Task: estimate the r²SCAN result for MgO in Ibam.
Answer: √⟨u²⟩ per Cartesian component for Mg at 0 K 0.048 Å and √⟨u²⟩ per Cartesian component for O at 0 K 0.052 Å

Q: What does r2SCAN+U give for SrNi3(CO3)4 in R32?
A: The √⟨u²⟩ per Cartesian component for Sr at 0 K is 0.042 Å, the √⟨u²⟩ per Cartesian component for Ni at 0 K is 0.041 Å, the √⟨u²⟩ per Cartesian component for C at 0 K is 0.050 Å and the √⟨u²⟩ per Cartesian component for O at 0 K is 0.060 Å.

Task: estimate the r²SCAN result for CoSi3P3 in P2_1.
Answer: √⟨u²⟩ per Cartesian component for Co at 0 K 0.035 Å, √⟨u²⟩ per Cartesian component for Si at 0 K 0.046 Å and √⟨u²⟩ per Cartesian component for P at 0 K 0.044 Å

Task: estimate the r²SCAN result for half-Heusler MgCuSn.
Answer: √⟨u²⟩ per Cartesian component for Mg at 0 K 0.060 Å, √⟨u²⟩ per Cartesian component for Cu at 0 K 0.045 Å and √⟨u²⟩ per Cartesian component for Sn at 0 K 0.038 Å